First-principles data

asymmetric 61.9° grain boundary (1 -5 5)/(-7 -1 1) (Σ17) in L12 Al3Sc
functional: r2SCAN
remark: may depend on the cell's size
maximum interstitial hole radius, hole centre to nearest atom centre: 2.39 Å

otherwise H-covered Ge(110), reaction Ge2H6(g) → GeH3* + GeH3* (dissociative adsorption) at two bonded surface atoms (bare Ge and bare Ge), 1.36 nm² cell
functional: rev-vdW-DF2//r2SCAN+rVV10
remark: r2SCAN+rVV10 missed its lab check on barriers; other bonds change too; the product isn't quite the equation's
activation energy for the back reaction: 0.70 eV